First-principles data

r²SCAN ΔSCF gives an O atom (neighbours In at 2.08 Å (which has 5 O), In at 2.09 Å (5 O), In at 2.15 Å (5 O)) in amorphous In-Ga oxide (In:Ga = 1:2) (defect-free, quenched sample 3) (remark: not checked against measurements; a learned potential made the glass) a XPS chemical shift ΔE<sub>b</sub> of the O 1s level relative to its mean in the defect-free film of -0.67 eV.
r²SCAN ΔSCF on HSE06 geometries predicts that an O atom (bonded to 1 C at 1.43 Å and 1 Si at 1.62 Å with an angle of 135°; 2.6 Å from the defect's centre; 0.6 Å into the amorphous SiO2 from the interface at the C face (000-1) of 4H-SiC) at interstitial H (charge +1; at the interface at the C face (000-1) of 4H-SiC) in a stack of nitrided SiO<sub>2</sub> on the 4H-SiC{0001} faces (remark: atoms' shifts narrowly missed their lab check; one small model of the interface) has a XPS binding-energy shift of O 1s from the same atom's defect-free value of 0.56 eV.
r²SCAN ΔSCF gives an O atom (neighbours Zn at 1.98 Å (which has 4 O), Zn at 2.00 Å (5 O), Zn at 2.08 Å (4 O), In at 2.18 Å (5 O); 2.71 Å from the defect) at an O vacancy (charge +2; the missing O was bonded to 2 In and 1 Zn; nearest metals Zn at 2.3 Å, In at 2.3 Å, In at 2.8 Å, In at 3.1 Å and In at 3.2 Å) in amorphous 2:1:3 indium-gallium-zinc oxide (remark: not checked against measurements; a learned potential made the glass; without the cell's charged background, about 0.2 eV higher per unit of positive charge) a XPS chemical shift ΔE<sub>b</sub> of the O 1s level relative to its mean in the defect-free film of -0.18 eV.
PBEsol ΔSCF on r²SCAN geometries gives the vacancy-Zr pair (V<sub>La</sub>–Zr<sub>La</sub>) in hexagonal La<sub>2</sub>O<sub>3</sub> (charge -2, atom: O with 1 Zr at 2.08 Å and 3 La at 2.48 to 2.92 Å, 2.1 Å from the defect) (remark: such values missed their lab check) an O 1s core-level shift relative to the same site in the perfect crystal of -0.09 eV and an O 1s core-level shift with respect to the site-averaged pristine bulk value of -0.34 eV.
PBEsol ΔSCF on r²SCAN+rVV10 geometries predicts that an O atom (in CH3O3S; bonded to S, and to Y of the surface; one of 3 alike) of the adsorbed product of the step OH* + MeSO3H → O3SMe* + H2O on Y<sub>2</sub>O<sub>3</sub>(111) (bixbyite, hydroxylated, bridging OH: 3.1 nm⁻²) (coverage 0.52 per nm²) (remark: not checked against measurements; the product may have lower forms) has an O 1s XPS chemical shift from O bound to S in gas-phase methanesulfonic acid (MSA) of -1.76 eV.
HSE06 ΔSCF on r²SCAN+rVV10 geometries gives an O atom (bonded to Ru, and to Hf of the surface) of intact adsorbed RuO4 on fluorinated monoclinic HfO<sub>2</sub>(001) surface with 7.6 bridging F atoms per nm² (coverage 0.95 per nm²) (remark: not checked against measurements; one of several forms of this termination; the surface is metastable, as it has a lower form; less sure, as electrons probably drifted into a level that the hole pulls down) an O 1s BE shift (reference: O attached to Ru in RuO<sub>4</sub> vapor) of -0.94 eV.
r²SCAN ΔSCF on HSE06 geometries predicts that an O atom (bonded to 1 B at 1.36 Å and 1 Si at 1.62 Å with an angle of 130°; bonded to the added B; 5.2 Å into the amorphous SiO2 from the interface) at a Si dangling bond (backed by three O) with B in place of the Si (charge 0; 4.1 Å into the amorphous SiO2 from the interface) in a stack of Si(110) with an overlayer of SiO<sub>2</sub> (remark: atoms' shifts narrowly missed their lab check; one small model of the interface) has a XPS binding-energy shift of O 1s from the same atom's defect-free value of 0.29 eV.
HSE06 ΔSCF on r²SCAN+rVV10 geometries predicts that an O atom (in Br2HOSn; bonded to H and Sn, and to Ga of the surface) of the adsorbed product of the step O-SnBr3* + H2O → O-SnBr2(OH)* + HBr (earlier: SnBr4 binds at O-H and loses Br as HBr) on a-InGaZnO<sub>4</sub> with OH coverage of 6.9 nm⁻² (coverage 0.86 per nm²) (remark: not checked against measurements; one small patch, and a learned potential made the glass; the surface is metastable, as it has a lower form; the product may have lower forms) has a ΔE<sub>B</sub>(O 1s) relative to O bound to 2 H in H<sub>2</sub>O(g) of -2.91 eV.
HSE06 ΔSCF on r²SCAN geometries predicts that the Ti-Al pair (Ti<sub>Ga</sub>–Al<sub>Ga</sub>) in beta-Ga<sub>2</sub>O<sub>3</sub> (C2/m) (charge +1, on the Ga site with 6 O at 1.94 to 2.07 Å, atom: O with 1 Ga at 1.88 Å, 1 Ti at 1.89 Å and 1 Al at 1.96 Å, 1.9 Å from the defect) (remark: such values missed their lab check) has an O 1s core-level shift relative to the same site in the perfect crystal of 0.78 eV and an O 1s core-level shift with respect to the site-averaged pristine bulk value of 0.55 eV.
LAK ΔSCF on r²SCAN geometries predicts that an O atom (neighbours Zn at 1.82 Å (which has 3 O), Zn at 1.98 Å (4 O), Zn at 2.03 Å (4 O), Zn at 2.03 Å (4 O); 3.03 Å from the defect) at an O vacancy (charge +2; the missing O was bonded to 5 Zn; nearest metals Zn at 2.3 Å, Zn at 2.3 Å, Zn at 2.4 Å, Zn at 2.6 Å and Zn at 2.7 Å) in amorphous Ga-Zn oxide (Ga:Zn = 1:5) (remark: not checked against measurements; a learned potential made the glass; includes a lasting rearrangement of the glass; without the cell's charged background, about 0.2 eV higher per unit of positive charge) has a XPS chemical shift ΔE<sub>b</sub> of the O 1s level relative to its mean in the defect-free film of 0.75 eV.
r²SCAN ΔSCF on HSE06 geometries predicts that an O atom (bonded to 2 Si at 1.57 to 1.76 Å with an angle of 133°; 2.3 Å from the defect's centre; 5.0 Å into the amorphous SiO2 from the interface) at interstitial H (charge -1; 4.7 Å into the amorphous SiO2 from the interface) in a stack of m-HfO<sub>2</sub>(001)/a-SiO<sub>2</sub> heterostructure (remark: atoms' shifts narrowly missed their lab check; one small model of the interface) has a XPS binding-energy shift of O 1s from the same atom's defect-free value of -2.70 eV.
LAK ΔSCF on r²SCAN geometries predicts that the O atom (of those within 4 Å) whose 1s level changes most at an O vacancy (charge +2) in gallium zinc oxide (amorphous, 1 Ga per 2 Zn) (remark: not checked against measurements; a learned potential made the glass; without the cell's charged background, about 0.2 eV higher per unit of positive charge; most sites include a lasting rearrangement of the glass) has an average O 1s binding energy shift of 31 sites with respect to the O average in the defect-free film of 0.34 eV, a ΔBE(O 1s) relative to the O mean in the defect-free film (min of 31 sites) of -0.95 eV, an O 1s core-level binding energy shift relative to the O average in the defect-free film (maximum over 31 sites) of 1.28 eV, a mean core-level binding-energy shift ΔE<sub>B</sub> of O 1s (5 sites bonded to 2 Ga and 1 Zn, zero at the O average of the defect-free film) of 0.61 eV, a mean core-level binding-energy shift ΔE<sub>B</sub> of O 1s (4 sites bonded to 2 Ga and 2 Zn, zero at the O average of the defect-free film) of 0.66 eV and a mean core-level binding-energy shift ΔE<sub>B</sub> of O 1s (6 sites bonded to 1 Ga and 2 Zn, zero at the O average of the defect-free film) of 0.15 eV.